DFT results

- InP (F-43m) at a substitutional Si doping level of 6.1×10²⁰ cm⁻³ (P-site dopant fraction x = 3.12%), without spin-orbit coupling, r2SCAN+rVV10 cell size and shape kept as before doping, periodically spaced neutral dopants: r2SCAN (remark: the same calculation in HSE06 missed its lab check) rise of the absorption edge 0.246 eV, optical effective mass of the holes 0.513 m_e, unscreened plasma energy 1.28 eV
- Mg-substituted GaAs (F-43m, Ga-site dopant fraction 6.25%, dopant concentration 1.4×10²¹ cm⁻³), periodically doped with neutral impurities, r2SCAN cell parameters from before doping, excluding SOC: TASK on r2SCAN geometries (remark: the same calculation in HSE06 missed its lab check) rise of the absorption edge (undoped host with as many holes in rigid bands) 0.637 eV, optical effective mass (undoped host with as many holes in rigid bands) 0.425 m_e, unscreened plasma energy (undoped host with as many holes in rigid bands) 2.11 eV
- tetragonal SnO$_{2}$ (P42/mnm) with 6.25% of the Sn atoms replaced by Sb (1.7×10²¹ cm⁻³), periodically doped with neutral impurities, r2SCAN cell parameters from before doping, excluding SOC: TASK on r2SCAN geometries (remark: the same calculation in HSE06 missed its lab check) rise of the absorption edge (undoped host with as many electrons in rigid bands) 1.736 eV, optical effective mass (undoped host with as many electrons in rigid bands) 0.458 m_e, unscreened plasma energy (undoped host with as many electrons in rigid bands) 2.28 eV
- InGaZnO4 (R3m) with Ge on 11.1% of the Ga sites (1.4×10²¹ cm⁻³), crystal with Ga and Zn in separate layers, periodic array of neutral dopants, at the undoped r2SCAN lattice, no spin-orbit coupling: TASK on r2SCAN geometries (remark: the same calculation in HSE06 missed its lab check) rise of the absorption edge (undoped host with as many electrons in rigid bands) 1.265 eV, optical effective mass (undoped host with as many electrons in rigid bands) 0.476 m_e, unscreened plasma energy (undoped host with as many electrons in rigid bands) 1.99 eV
- InAs (F-43m) at a substitutional Zn doping level of 6.6×10²⁰ cm⁻³ (In-site dopant fraction x = 3.7%), without spin-orbit coupling, r2SCAN+rVV10 cell size and shape kept as before doping, periodically spaced neutral dopants: r2SCAN (remark: the same calculation in HSE06 missed its lab check) rise of the absorption edge (undoped host with as many holes in rigid bands) 0.431 eV, optical effective mass (undoped host with as many holes in rigid bands) 0.478 m_e, unscreened plasma energy (undoped host with as many holes in rigid bands) 1.38 eV
- heavily doped InGaZnO$_{4}$ (R3m) in which 3.1×10²¹ titanium atoms per cm³ replace 25% of the indium atoms, crystalline, separate Ga and Zn layers, periodic dopants (q = 0), undoped r2SCAN cell, w/o SOC: r2SCAN (remark: the same calculation in HSE06 missed its lab check; dopant states pin the Fermi level, so the carrier count is an estimate) rise of the absorption edge (undoped host with as many electrons in rigid bands) 0.821 eV, optical effective mass (undoped host with as many electrons in rigid bands) 0.359 m_e, unscreened plasma energy (undoped host with as many electrons in rigid bands) 1.42 eV
- P63mc phase of GaN incorporating 2.7×10²¹ Si atoms per cm³ in place of 6.25% of its Ga atoms, periodically doped with neutral impurities, r2SCAN cell parameters from before doping, excluding SOC: HSE06 on r2SCAN geometries (remark: this method missed its lab check) rise of the absorption edge (undoped host with as many electrons in rigid bands) 2.235 eV, optical effective mass (undoped host with as many electrons in rigid bands) 0.613 m_e, unscreened plasma energy (undoped host with as many electrons in rigid bands) 2.49 eV
- GaAs (F-43m) at a substitutional C doping level of 3.4×10²⁰ cm⁻³ (As-site dopant fraction x = 1.56%), periodically doped with neutral impurities, r2SCAN cell parameters from before doping, excluding SOC: LAK on r2SCAN geometries (remark: the same calculation in HSE06 missed its lab check) rise of the absorption edge (undoped host with as many holes in rigid bands) 0.281 eV, optical effective mass (undoped host with as many holes in rigid bands) 0.410 m_e, unscreened plasma energy (undoped host with as many holes in rigid bands) 1.07 eV
- heavily doped Ge (Fd-3m) with Ga substituting for 0.463% of the host atoms (2.0×10²⁰ cm⁻³), periodically repeated neutral dopants, lattice constants fixed at the undoped r2SCAN values, no SOC, L-point conduction band edge: TASK on r2SCAN geometries (remark: the same calculation in HSE06 missed its lab check) rise of the absorption edge (undoped host with as many holes in rigid bands) 0.332 eV, optical effective mass (undoped host with as many holes in rigid bands) 0.238 m_e, unscreened plasma energy (undoped host with as many holes in rigid bands) 1.08 eV
- InGaZnO4 (R3m) with Zr on 25% of the In sites (3.1×10²¹ cm⁻³), crystal with Ga and Zn in separate layers, periodic array of neutral dopants, at the undoped r2SCAN lattice, no spin-orbit coupling: LAK on r2SCAN geometries (remark: the same calculation in HSE06 missed its lab check) rise of the absorption edge (undoped host with as many electrons in rigid bands) 1.960 eV, optical effective mass (undoped host with as many electrons in rigid bands) 0.646 m_e, unscreened plasma energy (undoped host with as many electrons in rigid bands) 2.56 eV
- GaAs (F-43m) at a substitutional Mg doping level of 6.9×10²⁰ cm⁻³ (Ga-site dopant fraction x = 3.12%), periodically doped with neutral impurities, r2SCAN cell parameters from before doping, excluding SOC: TASK on r2SCAN geometries (remark: the same calculation in HSE06 missed its lab check) rise of the absorption edge 0.416 eV, optical effective mass of the holes 0.419 m_e, unscreened plasma energy 1.50 eV
- Ge (Fd-3m) with Al on 1.56% of the Ge sites (6.8×10²⁰ cm⁻³), periodic array of neutral dopants, at the undoped r2SCAN lattice, no spin-orbit coupling, conduction band edge taken at L: r2SCAN (remark: the same calculation in HSE06 missed its lab check) rise of the absorption edge 0.618 eV, optical effective mass of the holes 0.290 m_e, unscreened plasma energy 1.80 eV
- InAs (F-43m) at a substitutional Be doping level of 2.8×10²⁰ cm⁻³ (In-site dopant fraction x = 1.56%), without spin-orbit coupling, r2SCAN+rVV10 cell size and shape kept as before doping, periodically spaced neutral dopants: TASK on r2SCAN geometries (remark: the same calculation in HSE06 missed its lab check) rise of the absorption edge (undoped host with as many holes in rigid bands) 0.245 eV, optical effective mass (undoped host with as many holes in rigid bands) 0.451 m_e, unscreened plasma energy (undoped host with as many holes in rigid bands) 0.922 eV
- heavily doped Ge (Fd-3m) with Tl substituting for 0.781% of the host atoms (3.4×10²⁰ cm⁻³), periodically repeated neutral dopants, lattice constants fixed at the undoped r2SCAN values, no SOC, L-point conduction band edge: r2SCAN (remark: the same calculation in HSE06 missed its lab check) rise of the absorption edge 0.334 eV, optical effective mass of the holes 0.277 m_e, unscreened plasma energy 1.30 eV
- Ge (Fd-3m) with Te on 0.781% of the Ge sites (3.4×10²⁰ cm⁻³), periodic array of neutral dopants, at the undoped r2SCAN lattice, no spin-orbit coupling, conduction band edge taken at L: HSE06 on r2SCAN geometries (remark: this method missed its lab check; dopant states pin the Fermi level, so the carrier count is an estimate) rise of the absorption edge (undoped host with as many electrons in rigid bands) 0.438 eV, optical effective mass (undoped host with as many electrons in rigid bands) 0.162 m_e, unscreened plasma energy (undoped host with as many electrons in rigid bands) 2.26 eV
- InAs (F-43m) with Be on 6.25% of the In sites (1.1×10²¹ cm⁻³), periodic array of neutral dopants, at the undoped r2SCAN+rVV10 lattice, no spin-orbit coupling: r2SCAN (remark: the same calculation in HSE06 missed its lab check) rise of the absorption edge (undoped host with as many holes in rigid bands) 0.555 eV, optical effective mass (undoped host with as many holes in rigid bands) 0.499 m_e, unscreened plasma energy (undoped host with as many holes in rigid bands) 1.75 eV